Computed values

a vacant O site near the interface of orthorhombic-phase Hf₀.₅Zr₀.₅O₂(100) on amorphous SiO₂ (distance to interface 1 = 3.0 Å, in a-SiO₂, Si coordination number 2) was studied in HISS (remark: one site in one model; a metastable level in HSE06; the same calculation in HSE06 missed its lab check), where its (+2/+1) charge transition level above the VBM of orthorhombic Hf₀.₅Zr₀.₅O₂ equals 3.49 eV and its (+1/0) charge transition level above the VBM of orthorhombic Hf₀.₅Zr₀.₅O₂ equals 2.50 eV.